Simulation summary

With transition-state theory on r2SCAN+rVV10, we obtain for the reaction [C6H17NSi2]H* + Ru(EtCp)2 → [C6H17NSi2]Ru(EtCp)* + EtCpH (Ru(EtCp)2 = bis(ethylcyclopentadienyl)ruthenium) at a full inhibitor layer of hexamethyldisilazane (bound by SiMe3(NHSiMe3) → Si2C6H18N* + ½ H2; 1.9 per nm²) on pristine Ru(0001) (1.57 nm² cell, gas at 10 Pa) (remark: not checked against measurements; with estimated vibrations) a log10 of the attempt frequency for reaction from the adsorbed state in s⁻¹ at 250 °C of 12.8 and a log10 of the rate constant from the adsorbed state in s⁻¹ at 250 °C of -12.4.